First-principles data

With DFT (r2SCAN), we obtain for Pt2AgB2 [I4/mmm] a field gradient Vzz (Pt) of -14.3 ×10²¹ V/m² and a field gradient's asymmetry (Pt) of 0.00.
Calculations on Ca2PtSn3 [Fmmm] with DFT (r2SCAN) yield a field gradient Vzz (Pt) of 22.0 ×10²¹ V/m² and a field gradient's asymmetry (Pt) of 0.05.
Calculations on a W-on-Ta substitution (W_Ta) in T-yttrium tantalate [I4_1/a] with r2SCAN with HSE06 band edges yield a zero phonon line (hole capture at charge 0) of 4.24 eV, a relaxation energy (hole capture at charge 0) of 1.03 eV, a mean phonon energy (hole capture at charge 0) of 84 meV, a lower bound on the Huang Rhys factor (hole capture at charge 0) of 12.3, a classical barrier to nonradiative capture (hole capture at charge 0) of 2.48 eV and an emission peak if radiative (hole capture at charge 0) of 3.20 eV.
Calculations on GaAl4Sb5 [Imm2] with HSE06 + spin-orbit coupling yield a undoped carriers of each sign (600 K) of 6.7e+13 per cm³.
With DFT (r2SCAN), we obtain for ErAu deposited on ZnO(0001) an interface energy of -3.82 J/m².
Calculations on Ba2GeIrPd [P4/nmm] with DFT (r2SCAN) yield a field gradient Vzz (Ir) of 0.73 ×10²¹ V/m², a field gradient's asymmetry (Ir) of 0.00, a quadrupole coupling size (Ir) of 14.5 MHz and a highest NQR line (Ir) of 7.24 MHz.
With DFT (r2SCAN), we obtain for ordered Sr3Ga0.5Al0.5 [I4/mmm] a resistivity times mean free path along worst axis of 493 ×10⁻¹⁶ Ω m².
Calculations on Au-197 Moessbauer spectrometry of Au2Pd3Sn2 [R-3m] with DFT (r2SCAN) yield a quadrupole splitting (Au) of -1.11 mm/s, a field gradient Vzz (Au) of -10.5 ×10²¹ V/m² and a field gradient's asymmetry (Au) of 0.00.
With HSE06 + spin-orbit coupling, we obtain for BiLiSr [Pnma] a undoped conductivity over relaxation time (a, 300 K) of 0.00013 ×10¹⁸ per Ω m s, a undoped conductivity over relaxation time (a, 600 K) of 0.038 ×10¹⁸ per Ω m s, a undoped conductivity over relaxation time (a, 900 K) of 0.32 ×10¹⁸ per Ω m s, a undoped conductivity over relaxation time (b, 300 K) of 9.3e-05 ×10¹⁸ per Ω m s, a undoped conductivity over relaxation time (b, 600 K) of 0.037 ×10¹⁸ per Ω m s and a undoped conductivity over relaxation time (b, 900 K) of 0.37 ×10¹⁸ per Ω m s.
Calculations on a Sn-on-In substitution (Sn_In) in BiInTe2 [R3m] with hybrid DFT (HSE06) (remark: further charges may be stable; The perfect crystal gains by a distortion that a defect or a carrier set off in another calculation, so it is probably unstable at 0 K, and these numbers are for the undistorted form) yield a transition level above valence band (+1/-1) of 0.06 eV and a transition level below conduction band (+1/-1) of 0.09 eV.
With DFT (r2SCAN), we obtain for amorphous Fe56B25Zr19 (remark: a learned potential made the glass; the density missed its lab check) a mean coordination by solid-angle shells of 11.752 and a mean bond length by solid-angle shells of 2.574 Å.
With r2SCAN shifted to the HSE06 gap + spin-orbit coupling, we obtain for AgBiO(SeO4) [C2/c] a direct absorption at 589 nm of 9.4 per μm.
With HSE06 + spin-orbit coupling, we obtain for BHfRh3 [Pm-3m] a undoped Seebeck coefficient with scattering by density of states (300 K) of -234 μV/K, a undoped Seebeck coefficient with scattering by density of states (600 K) of -145 μV/K and a undoped Seebeck coefficient with scattering by density of states (900 K) of -108 μV/K.
Calculations on a Nb-on-Zr substitution (Nb_Zr) in Ba2O16Zr7 [R-3] (site 3a at 0 0 0) with r2SCAN with HSE06 band edges yield a zero phonon line (hole capture at charge 0) of 4.43 eV, a relaxation energy (hole capture at charge 0) of 0.67 eV, a mean phonon energy (hole capture at charge 0) of 86 meV, a lower bound on the Huang Rhys factor (hole capture at charge 0) of 7.8, a classical barrier to nonradiative capture (hole capture at charge 0) of 5.31 eV and an emission peak if radiative (hole capture at charge 0) of 3.76 eV.
With r2SCAN+rVV10 with HSE06 band edges, we obtain for S on N's site in Zn(NH3)CO3 [Pna21] (in equilibrium with the phases into which the crystal would decompose) a formation energy with Fermi level at valence band top (charge +1) of -0.18 eV.
With DFT (r2SCAN), we obtain for α-copper pyrophosphate (at 300 K) a lattice thermal conductivity within one 100 nm grain (a) of 2.0 W/(m K), a lattice thermal conductivity within one 100 nm grain (b) of 3.7 W/(m K) and a lattice thermal conductivity within one 100 nm grain (c) of 2.7 W/(m K).